Calculated properties

[MS-B86bl] BaCaCu2Si2 (No. 164), bismuth replacing silicon (Bi_Si), 1/8 substitution (remark: doubtful: it includes the strain energy of another functional's geometry): substitution energy = -0.6 eV
[MACE-MPA-0+D3(BJ) (machine-learned potential)] Bi4Ta2O11 (P-1), Se substituting for O (site 4 of 11), 1 in 22: substitution energy = 3.3 eV
[r²SCAN] ordered Hf0.375Zr0.625N (No. 166), bismuth replacing zirconium (Bi_Zr) (site 3 of 3), 1/10 substitution: substitution energy = 7.7 eV
[BEEF-vdW] Nb2Fe3Co (No. 194), zinc replacing iron (Zn_Fe), 1/18 substitution (remark: doubtful: it includes the strain energy of another functional's geometry): substitution energy = 0.3 eV